{"formula": "Zn2Sn2As3P(20-1) slab", "sg": "C2, No. 5", "xc": "r²SCAN+rVV10", "surface energy [J/m2]": 0.84}
{"formula": "NiAs-type MgPo(10-13) slab", "sg": "P63/mmc, No. 194", "xc": "r²SCAN+rVV10", "surface energy [J/m2]": 0.52}
{"formula": "LiGa6Si(021) slab", "sg": "Cmc21, No. 36", "xc": "r²SCAN+rVV10", "remark": "may be polar", "surface energy [J/m2]": 1.01}
{"formula": "CdZnIn4Sn2As8(11-1) slab", "sg": "C2, No. 5", "xc": "r²SCAN+rVV10", "surface energy [J/m2]": 0.78}
{"formula": "LiCuPo(100) slab", "sg": "F-43m, No. 216", "xc": "r2SCAN meta-GGA", "surface energy [J/m2]": 0.53}
{"formula": "TaAs4", "sg": "C2/c", "case": "(241) surface", "xc": "r²SCAN+rVV10", "remark": "perhaps lowered by a distortion", "surface energy [J/m2]": 0.84}
{"formula": "TlAgZn2As2S6", "sg": "I-42m", "case": "(301) surface", "xc": "r2SCAN meta-GGA", "remark": "perhaps lowered by a distortion", "surface energy [J/m2]": 0.36}
{"formula": "C5H8ON2F4(10-1) slab", "sg": "C2/c, No. 15", "xc": "r²SCAN+rVV10", "surface energy [J/m2]": 0.17}
{"formula": "Ta4Ga2C", "sg": "Fd-3m", "case": "(100) surface", "xc": "r2SCAN meta-GGA", "remark": "perhaps lowered by a distortion", "surface energy [J/m2]": 2.62}
{"formula": "InGa2Al2Sb5(321) slab", "sg": "C2, No. 5", "xc": "r2SCAN meta-GGA", "surface energy [J/m2]": 0.57}
{"formula": "Ca3SbBO3(11-28) slab", "sg": "P63/mmc, No. 194", "xc": "r2SCAN meta-GGA", "surface energy [J/m2]": 0.91}
{"formula": "PtSnS4(01-13) slab", "sg": "P-3m1, No. 164", "xc": "r²SCAN+rVV10", "surface energy [J/m2]": 0.71}
{"formula": "ordered In0.5Ga0.5(101) slab", "sg": "P4/mmm, No. 123", "xc": "DFT (PBEsol)", "surface energy [J/m2]": 0.47}
{"formula": "WTc3(221) slab", "sg": "P42/mmc, No. 131", "xc": "r2SCAN meta-GGA", "surface energy [J/m2]": 3.09}
{"formula": "(NO2)NbF6", "sg": "Cmmm", "case": "(100) surface", "xc": "r²SCAN+rVV10", "surface energy [J/m2]": 0.16}
{"formula": "CuBe2GaTe4(110) slab", "sg": "I-4, No. 82", "xc": "r²SCAN+rVV10", "remark": "may be polar", "surface energy [J/m2]": 0.60}